DFT results

1. a-Ga-Zn-O (cation ratio Ga:Zn = 2:1), Ga atom (bonded to 4 O; 3.20 Å from the defect) at an O vacancy with two H 3.4 and 5.8 Å away (charge +2; as one H on metal and a hydroxyl; the missing O was bonded to 2 Ga and 1 Zn; the metals nearest to the vacant site are Ga at 1.7 Å, Ga at 2.0 Å, Zn at 2.2 Å, Ga at 3.3 Å and Zn at 3.4 Å): LAK on r2SCAN geometries (remark: such values missed their lab check; a learned potential made the glass; includes a lasting rearrangement of the glass) ⁷¹Ga QCC (C_Q) 8.5 MHz
2. AlH2(N(CH3)2) adsorbed on Al-terminated D023-ZrAl3(110): rev-vdW-DF2 maximum Al–H bond distance in the adsorbate 1.84 Å
3. sapphire (Al2O3), zinc–carbon defect pair (Zn(Al)–C(O)), charge +2, spin 1/2, about C1 symmetry, nucleus: O with 1 C at 1.42 Å and 3 Al at 1.90 to 2.16 Å, 1.42 Å from the atom with the most spin: HSE06 spin-up minus spin-down p occupation in the atom's PAW sphere 0.050 electrons
4. monoclinic ZrO2 (P2_1/c, no. 14), chlorine–aluminum defect pair (Cl(O)–Al(Zr)), charge +1, spin 1/2, on the O site with 3 Zr at a mean 2.09 Å, about C1 symmetry, nucleus: Zr with 7 O at 2.01 to 2.41 Å, 2.17 Å from the atom with the most spin: r2SCAN on HSE06 geometries (remark: this charge is never the stable one) ⁹¹Zr quadrupole coupling constant C_Q -31.7 MHz, Voronoi atomic spin population ρ -0.013 electrons
5. the gas-phase protolysis MoBr4 + CH3OH → Mo(CH3O)Br3 + HBr: r2SCAN-D4//ωB97X-D3(BJ) (remark: the same calculation in ωB97M-V missed its lab check on activation energies; the saddle lies below the separated products) activation enthalpy ΔH‡ at 298 K for the triplet pathway from isolated reactants 2.5 kJ mol⁻¹
6. gaseous AsMe2(NiPr2)⁺, doublet, cation of: (diisopropylamino)dimethylarsine: ωB97X-D3(BJ) (remark: the ion is at best metastable) net atomic charge of arsenic in the Hirshfeld scheme 0.41 e, Hirshfeld charge per methyl ligand 0.09 e, Hirshfeld fragment charge, NiPr₂ 0.43 e, integrated spin density on the As atom (Hirshfeld partitioning) 0.29, unpaired spin population on each methyl ligand from Hirshfeld analysis 0.06, Hirshfeld spin population on the diisopropylamido ligand 0.59
7. HfI4 adsorbed on Hf/N-terminated HfN(100): r2SCAN+rVV10//rev-vdW-DF2 (remark: the same calculation in rev-vdW-DF2 missed its lab check) ΔE_ads (negative for stable adsorption) -5.50 eV, formation energy w.r.t. Hf(s) + HI(g) + H2(g) -10.81 eV
8. uncovered (110) face of molybdenum, band of the symmetric N-H stretch of NH2 bonded to two Mo (one mode per cell) at the reacting site after the step NH3 → NH2* + H* (NH3 dissociates at a bond to H), simulation cell of 1.1 nm²: rev-vdW-DF2 (remark: not checked against measurements; the product may have lower forms) IR intensity per cell with the field normal to the surface 0.8 km/mol